| Compound | Symmetry | Case | Functional | Remark | Result |
|---|---|---|---|---|---|
| Pt2SSe2Te | Pm | Sb substituting for Te (site 2 of 2), 1 in 4 | r²SCAN | doubtful: it includes the strain energy of another functional's geometry | substitution energy E_sub 0.1 eV |
| MgCdGe | F-43m | - | PET-OMat-S (machine-learned potential) | - | mixing enthalpy with respect to Fm-3m Mg2Ge and Fm-3m Cd2Ge -9.613 meV per atom |
| Ba3 Cr1 N3 (0001) surface | P63/m, hexagonal | film 5.4 angstroms in thickness | r²SCAN | - | ionization energy 1.9 eV |
| Ge7 Ti4 Zn1 | I-4m2, tetragonal | Ge_{Ti}^{0} (10-fold site), 48-site supercell, all Δμ = 0 relative to the elemental phases | PET-OMat-S (machine-learned potential) | - | formation enthalpy 3.3 eV |
| Rb2CdSbH | P21/m | - | PET-OMat-S (machine-learned potential) | - | V/N 36 A^3/atom |
| Cd4Zn2STe5 | Cm | - | r²SCAN | - | lattice parameter along the a axis 19.43 Å; length of lattice vector b 4.441 Å; lattice parameter c 8.901 Å |
| Cu4 Pd1 Ta1 | F-43m, cubic | V_{Cu}^{0}, periodic cell with 24 atoms | MS0 | - | DOS within ~0.4 eV of E_F 0.429 states/eV per atom |
| Ru1 Sb2 Y6 (10-10) surface | P-62m, hexagonal | film 14.1 angstroms in thickness | r²SCAN | - | mean nearest-neighbour distance 3.020 Å; slab thickness between the outermost nuclei 12.40 Å; min. internuclear distance 2.794 Å |